Simulation summary

SnB$_{4}$O$_{7}$ (P2$_{1}$2$_{1}$2, orthorhombic) by r²SCAN+rVV10 => D$_{calc}$ 3.86 g cm⁻³, ΔE vs. competing phases 54 meV per atom, cohesion energy 6.42 eV atom⁻¹; vs experiment: SnB4O7 (β, Pmn21): density 4.44 g/cm³ (calculated from X-ray cell)
Li$_{5}$Zr$_{2}$N$_{4}$ (P$\bar{3}$m1, trigonal) by r2SCAN => D$_{calc}$ 4.37 g cm⁻³, ΔE vs. competing phases 168 meV per atom, cohesion energy 4.52 eV atom⁻¹, D(E$_{F}$) 0.22 per eV per atom
InGaS$_{3}$ (R3m, rhombohedral) by r²SCAN+rVV10 => D$_{calc}$ 4.23 g cm⁻³, ΔE vs. competing phases 22 meV per atom, cohesion energy 3.76 eV atom⁻¹
SbPSO7 (P1) by r2SCAN => D$_{calc}$ 3.04 g cm⁻³, cohesion energy 4.56 eV atom⁻¹
KNaSe$_{3}$ (Cmc2$_{1}$, orthorhombic) by PBE => D$_{calc}$ 3.38 g cm⁻³, ΔE vs. competing phases 16 meV per atom, cohesion energy 2.69 eV atom⁻¹
CsLuZnTe$_{3}$ (Cmcm, orthorhombic) by r²SCAN+rVV10 => D$_{calc}$ 6.03 g cm⁻³, ΔE vs. competing phases -25 meV per atom, cohesion energy 3.68 eV atom⁻¹
BaIn (Pm$\bar{3}$m, cubic) by r2SCAN => D$_{calc}$ 5.40 g cm⁻³
TiTaSe$_{4}$ (P2/m, monoclinic) by optB86b-vdW => D$_{calc}$ 6.93 g cm⁻³, ΔE vs. competing phases 2 meV per atom, D(E$_{F}$) 0.43 per eV per atom
KThSe$_{4}$ (Cmmm, orthorhombic) by PBEsol => D$_{calc}$ 5.50 g cm⁻³, D(E$_{F}$) 0.11 per eV per atom
BaTh₃P₄ (#221) by PBEsol => D$_{calc}$ 7.65 g cm⁻³, D(E$_{F}$) 0.38 per eV per atom
CaLu$_{2}$H$_{4}$O$_{2}$ (Imm2, orthorhombic) by r2SCAN => D$_{calc}$ 6.65 g cm⁻³, cohesion energy 4.71 eV atom⁻¹
PtCuSb (F$\bar{4}$3m, cubic) by r2SCAN => D$_{calc}$ 11.16 g cm⁻³, ΔE vs. competing phases 101 meV per atom, D(E$_{F}$) 0.44 per eV per atom
Tl$_{2}$HgF$_{2}$ (I4/mmm, tetragonal) by optB86b-vdW => D$_{calc}$ 9.20 g cm⁻³, ΔE vs. competing phases 19 meV per atom
TaOCl$_{3}$ (P4$_{2}$/mnm, tetragonal) by r2SCAN => D$_{calc}$ 4.13 g cm⁻³, ΔE vs. competing phases -11 meV per atom, cohesion energy 4.97 eV atom⁻¹
321 MAX phase Nb$_{3}$CAs$_{2}$ by r2SCAN => D$_{calc}$ 7.91 g cm⁻³, ΔE vs. competing phases -16 meV per atom, cohesion energy 6.22 eV atom⁻¹, D(E$_{F}$) 0.24 per eV per atom
rock-salt NaF (Fm-3m) by r2SCAN => D$_{calc}$ 2.88 g cm⁻³, ΔE vs. competing phases -637 meV per atom, cohesion energy 3.93 eV atom⁻¹; vs experiment: density 2.79 g/cm³ (293 K), cohesive energy 761 kJ/mol (heats of formation)
β-K2SO4-type Ba$_{2}$SiO$_{4}$ by r2SCAN => D$_{calc}$ 5.44 g cm⁻³, ΔE vs. competing phases -76 meV per atom, cohesion energy 6.14 eV atom⁻¹; vs experiment: density 5.48 g/cm³ (Eu2+-activated phosphor)
Sr$_{3}$Zn$_{3}$Sb$_{4}$ (I$\bar{4}$3d, cubic) by r²SCAN+rVV10 => D$_{calc}$ 5.98 g cm⁻³, ΔE vs. competing phases 50 meV per atom, cohesion energy 2.96 eV atom⁻¹
BiSbTe (P4/nmm) by r²SCAN+rVV10 => D$_{calc}$ 7.55 g cm⁻³, ΔE vs. competing phases 70 meV per atom, cohesion energy 2.70 eV atom⁻¹, D(E$_{F}$) 0.18 per eV per atom
Nb$_{2}$Te (P4/mmm, tetragonal) by r²SCAN+D4 => D$_{calc}$ 7.91 g cm⁻³, D(E$_{F}$) 0.788 per eV per atom
Sc$_{5}$Pt$_{4}$Si$_{6}$ (Immm, orthorhombic) by r2SCAN => D$_{calc}$ 7.85 g cm⁻³, ΔE vs. competing phases -19 meV per atom, cohesion energy 5.88 eV atom⁻¹, D(E$_{F}$) 0.27 per eV per atom
LuIn$_{5}$P$_{6}$S$_{24}$ (P$\bar{4}$, tetragonal), NM calculation by r²SCAN+rVV10 => D$_{calc}$ 3.24 g cm⁻³, cohesion energy 3.71 eV atom⁻¹
YMgAl (P-62m) by PBEsol => D$_{calc}$ 3.36 g cm⁻³, D(E$_{F}$) 0.19 per eV per atom
Rb2InSn3O8 (R-3m) by r2SCAN => D$_{calc}$ 5.13 g cm⁻³, ΔE vs. competing phases 77 meV per atom, cohesion energy 4.34 eV atom⁻¹, D(E$_{F}$) 0.07 per eV per atom
RbKCl$_{2}$F$_{2}$ (I4mm, tetragonal) by r²SCAN+rVV10 => D$_{calc}$ 2.85 g cm⁻³, cohesion energy 3.09 eV atom⁻¹
Dion–Jacobson RbCa$_{2}$Nb$_{3}$O$_{10}$ by r2SCAN => D$_{calc}$ 4.37 g cm⁻³, ΔE vs. competing phases 46 meV per atom, cohesion energy 6.30 eV atom⁻¹
HfWAs$_{4}$ (Cm, monoclinic) by r²SCAN+rVV10 => D$_{calc}$ 10.09 g cm⁻³, ΔE vs. competing phases 9 meV per atom, cohesion energy 5.03 eV atom⁻¹, D(E$_{F}$) 0.02 per eV per atom
Ni$_{2}$AlO$_{4}$ (Cmmm, orthorhombic) by r2SCAN => D$_{calc}$ 5.28 g cm⁻³, cohesion energy 5.27 eV atom⁻¹, D(E$_{F}$) 0.12 per eV per atom
Li$_{5}$Cu$_{2}$Ge$_{2}$ (P$\bar{3}$m1, trigonal) by PBE => D$_{calc}$ 4.06 g cm⁻³, ΔE vs. competing phases -6 meV per atom, cohesion energy 2.82 eV atom⁻¹, D(E$_{F}$) 0.16 per eV per atom
PbF$_{2}$ (P6$_{3}$mc, hexagonal) by r2SCAN => D$_{calc}$ 8.08 g cm⁻³, cohesion energy 4.03 eV atom⁻¹; vs experiment: PbF2 (phase not stated): density 8.24 g/cm³ (293 K, one of two values), cohesive energy 244.2 kcal/mol (experimental atomization energy per formula unit)
Ti$_{3}$P (I$\bar{4}$, tetragonal) by r2SCAN => D$_{calc}$ 4.72 g cm⁻³, ΔE vs. competing phases 15 meV per atom, cohesion energy 5.27 eV atom⁻¹, D(E$_{F}$) 0.62 per eV per atom; vs experiment: Ti3P (P42/n): density 4.64 g/cm³ (X-ray)
ScO(OH) (R3m, rhombohedral) by r²SCAN+rVV10 => D$_{calc}$ 3.11 g cm⁻³, ΔE vs. competing phases 45 meV per atom, cohesion energy 5.88 eV atom⁻¹; vs experiment: ScO(OH) (orthorhombic, Cmcm): density 3020 kg/m³